crystal  case  functional  remark  magnetic moment of the Co solute [μB]
Co substituting for Ni at the Σ7 (321)[-111] symmetric tilt grain boundary in CsCl-type NiAl  1.09 solute atoms per nm²  DFT (r2SCAN)  the functionals differ on the solute's moment  0.99